Calculated properties

BEEF-vdW on rev-vdW-DF2 geometries predicts that an ordered monolayer of the phosphonic acid C12H27O3P (R-PO(OH)2 → RPO3H* + H*, R = dodecyl, H* on a surface anion) on clean rutile GeO2 (110) surface (surface density 2.8 molecules per nm², 1 in each cell) (remark: this kind of calculation missed its lab check; sensitive to the slab's thickness; such changes were mostly too negative) has a surface-dipole contribution to the work function change on coating (vacuum-level step, no band bending) of -2.33 eV.
r2SCAN+rVV10 on rev-vdW-DF2 geometries predicts that an ordered monolayer of the alcohol C12H26O (R-OH → RO* + ½ H2, R = dodecyl) on bare Ag(111) (5.56 molecules per nm², 2 per cell) (remark: this kind of calculation missed its lab check; such changes were mostly too negative) has a WF shift vs. uncoated substrate of -0.63 eV.
r2SCAN+rVV10 on rev-vdW-DF2 geometries gives an ordered monolayer of the phosphonic acid C7H9O3P (R-PO(OH)2 → RPO3H* + ½ H2, R = benzyl) on clean Pt(111) (surface density 3.75 molecules per nm², 1 in each cell) (remark: this kind of calculation missed its lab check; such changes were mostly too negative; includes a rearrangement of the surface) a WF shift vs. uncoated substrate of -1.95 eV.
BEEF-vdW on rev-vdW-DF2 geometries gives an ordered monolayer of the carboxylic acid C7H6O2 (R-COOH → RCOO* + ½ H2, R = phenyl) on unfunctionalized TiC(100) (surface density 3.06 molecules per nm², 2 in each cell) (remark: this kind of calculation missed its lab check; such changes were mostly too negative) a WF shift vs. uncoated substrate of -0.61 eV.
r2SCAN+rVV10 on rev-vdW-DF2 geometries gives an ordered monolayer of the phosphonic acid C10H6F17O3P (R-PO(OH)2 → RPO3H* + H*, R = 1H,1H,2H,2H-perfluorodecyl, H* on a surface anion) on uncovered (0001) surface of the hexagonal phase of La2O3 (surface density 3.74 molecules per nm², 2 in each cell) (remark: this kind of calculation missed its lab check; such changes were mostly too negative; protons moved, so the layer isn't quite the equation's product; includes a rearrangement of the surface) a surface-dipole contribution to the work function change on coating (vacuum-level step, no band bending) of 1.96 eV.
rev-vdW-DF2 predicts that an ordered monolayer of the amine C4H11N (R-NH2 → RNH2*, R = butyl) on unfunctionalized RuO2(110) (surface density 2.55 molecules per nm², 1 in each cell) (remark: this kind of calculation missed its lab check; r2SCAN+rVV10's magnetism here may be an artefact; such changes were mostly too negative; without spin, though the layer may be magnetic) has a WF shift vs. uncoated substrate of -1.84 eV.
r2SCAN+rVV10 on rev-vdW-DF2 geometries gives an ordered monolayer of C6H6O (R-OH → RO* + H*, R = phenyl, H* on a surface anion) on bare anatase TiO2(101) slab (surface density 5.17 molecules per nm², 2 in each cell) (remark: this kind of calculation missed its lab check; such changes were mostly too negative) a surface-dipole contribution to the work function change on coating (vacuum-level step, no band bending) of -1.57 eV.
r2SCAN+rVV10 on rev-vdW-DF2 geometries predicts that an ordered monolayer of the phosphonic acid C10H6F17O3P (R-PO(OH)2 → RPO3H* + ½ H2, R = 1H,1H,2H,2H-perfluorodecyl) on bare Al(111) (2.9 molecules per nm², 1 per cell) (remark: this kind of calculation missed its lab check; such changes were mostly too negative; a thicker slab binds a little more weakly) has a WF shift vs. uncoated substrate of -0.16 eV.
optB88-vdW on rev-vdW-DF2 geometries predicts that an ordered monolayer of the phosphonic acid C11H25O4P (R-PO(OH)2 → RPO3H* + ½ H2, R = 11-hydroxyundecyl) on unfunctionalized RuAl(110) (surface density 3.99 molecules per nm², 1 in each cell) (remark: this kind of calculation missed its lab check; r2SCAN+rVV10's magnetism here may be an artefact; such changes were mostly too negative; noisy by about 0.05 eV) has a WF shift vs. uncoated substrate of -0.78 eV.
r2SCAN+rVV10 on rev-vdW-DF2 geometries predicts that an ordered monolayer of the sulfonic acid C6H6O3S (R-SO3H → RSO3* + H*, R = phenyl, H* on a surface anion) on pristine (10-10) surface of wurtzite ZnO (surface density 2.39 molecules per nm², 2 in each cell) (remark: this kind of calculation missed its lab check; such changes were mostly too negative) has a surface-dipole contribution to the work function change on coating (vacuum-level step, no band bending) of -0.63 eV.
optB88-vdW on rev-vdW-DF2 geometries predicts that an ordered monolayer of the phosphonic acid C12H11O3P (R-PO(OH)2 → RPO3H* + H*, R = biphenyl-4-yl, H* on a surface anion) on clean (-111) surface of monoclinic ZrO2 (surface density 2.25 molecules per nm², 1 in each cell) (remark: this kind of calculation missed its lab check; such changes were mostly too negative; protons moved, so the layer isn't quite the equation's product) has a surface-dipole contribution to the work function change on coating (vacuum-level step, no band bending) of -1.28 eV.
r2SCAN+rVV10 on rev-vdW-DF2 geometries gives an ordered monolayer of the alcohol C12H26O (R-OH → RO* + H*, R = dodecyl, H* on a surface anion) on unfunctionalized AlN(10-10) (surface density 3.24 molecules per nm², 1 in each cell) (remark: this kind of calculation missed its lab check; such changes were mostly too negative) a surface-dipole contribution to the work function change on coating (vacuum-level step, no band bending) of 0.03 eV.